Crystal, Space group, Functional, Result, experiment
Laves phase Mg2Cu3Si, -, DFT-r2SCAN, density 5.29 g/cm³; energy above the convex hull of competing phases -74 meV per atom; cohesive energy 3.54 eV per atom; density of states at the Fermi energy 0.21 per eV per atom, -
Lu2Mn2O7, Fd-3m, DFT-r2SCAN, density 8.08 g/cm³; energy above the convex hull of competing phases -81 meV per atom; cohesive energy 6.11 eV per atom, -
Sc7Ni2S2, Imm2, DFT-r2SCAN, density 4.01 g/cm³; energy above the convex hull of competing phases 1 meV per atom; cohesive energy 4.90 eV per atom; density of states at the Fermi energy 0.72 per eV per atom, -
Zr6CoBi2, P-62m, DFT-r2SCAN, density 8.57 g/cm³; energy above the convex hull of competing phases -42 meV per atom; cohesive energy 5.22 eV per atom; density of states at the Fermi energy 0.66 per eV per atom, -
silicon monoselenide, Cmc2_1, rev-vdW-DF2, density 3.66 g/cm³; energy above the convex hull of competing phases 37 meV per atom, -
K2SnSe3, P-1, r2SCAN+rVV10, density 3.68 g/cm³; energy above the convex hull of competing phases 7 meV per atom; cohesive energy 3.27 eV per atom, "density 3.53 g/cm³ (triclinic, single crystal, calculated from X-ray cell)"
Ra3Si6O9N4, P3, DFT-r2SCAN, density 5.39 g/cm³; energy above the convex hull of competing phases -9 meV per atom; cohesive energy 6.10 eV per atom, -
Ag3FeV2O8, C2/c, r2SCAN+U, density 5.63 g/cm³; energy above the convex hull of competing phases -4 meV per atom, -
PrNiAs, P6_3/mmc, DFT-r2SCAN, density 7.60 g/cm³; energy above the convex hull of competing phases 52 meV per atom; density of states at the Fermi energy 0.52 per eV per atom, -
K2CuF4, Cmce, r2SCAN+U, density 3.34 g/cm³; energy above the convex hull of competing phases -7 meV per atom, K2CuF4 (phase not stated): density 3.29 g/cm³
CuMg2AlSe4, Pmn2_1, DFT-r2SCAN, density 3.95 g/cm³; energy above the convex hull of competing phases 17 meV per atom; cohesive energy 3.72 eV per atom, -
calcium gallate, P2_1/m, DFT-r2SCAN, density 5.09 g/cm³; energy above the convex hull of competing phases 23 meV per atom; cohesive energy 5.14 eV per atom, -
ZrNbC2, I4_1/amd, DFT-r2SCAN, density 7.15 g/cm³; energy above the convex hull of competing phases 19 meV per atom; cohesive energy 7.66 eV per atom; density of states at the Fermi energy 0.28 per eV per atom, -
BaMo2(PO4)3, R-3c, r2SCAN+U, density 3.96 g/cm³; energy above the convex hull of competing phases 24 meV per atom; density of states at the Fermi energy 0.16 per eV per atom, -
Ti4CN, P2_1/c, DFT-r2SCAN, density 4.74 g/cm³; energy above the convex hull of competing phases 0 meV per atom; cohesive energy 6.30 eV per atom; density of states at the Fermi energy 0.53 per eV per atom, -
AgCdAlTe3, Cm, DFT-r2SCAN, density 5.41 g/cm³; energy above the convex hull of competing phases 19 meV per atom; cohesive energy 2.85 eV per atom, -
SrMgNi(PO4)2, P-1, r2SCAN+U, density 3.94 g/cm³; energy above the convex hull of competing phases -1 meV per atom, -
La2CdIn5, I4/mmm, r2SCAN+rVV10, density 7.60 g/cm³; energy above the convex hull of competing phases 23 meV per atom; cohesive energy 3.43 eV per atom; density of states at the Fermi energy 0.48 per eV per atom, -
Ir3Pt, R-3m, vdW-DF3-opt2, density 21.99 g/cm³; energy above the convex hull of competing phases 37 meV per atom; density of states at the Fermi energy 1.16 per eV per atom, -
La2GaN3, C2/c, DFT-r2SCAN, density 6.92 g/cm³; energy above the convex hull of competing phases -26 meV per atom; cohesive energy 5.44 eV per atom, "La2GaN3 (phase not stated): density 6.97 g/cm³ (167 K, calculated from X-ray cell)"
Sc5Si2Te, Cmcm, r2SCAN+rVV10, density 4.15 g/cm³; energy above the convex hull of competing phases 12 meV per atom; cohesive energy 5.04 eV per atom; density of states at the Fermi energy 0.71 per eV per atom, -
NaIrGe2As, I4mm, DFT-r2SCAN, density 7.42 g/cm³; cohesive energy 4.01 eV per atom; density of states at the Fermi energy 0.43 per eV per atom, -
VMo2Re, Immm, DFT-r2SCAN, density 12.08 g/cm³; energy above the convex hull of competing phases 42 meV per atom; cohesive energy 6.05 eV per atom; density of states at the Fermi energy 0.51 per eV per atom, -
Li2ThPt2, R-3m, DFT-r2SCAN, density 11.47 g/cm³; energy above the convex hull of competing phases -24 meV per atom; cohesive energy 4.98 eV per atom; density of states at the Fermi energy 0.40 per eV per atom, -